With DFT-r2SCAN, we obtain for an O atom (bonded to 2 Ga and 1 Zn at 1.83 to 1.97 Å) in amorphous InGaZnO4 (cooled at 270 K/ps) (defect-free, quenched sample 4) (remark: such values missed their lab check; a learned potential made the glass) an electric quadrupole coupling constant C_Q of the O-17 nucleus of 5.98 MHz and a quadrupolar asymmetry parameter ηQ of 0.54.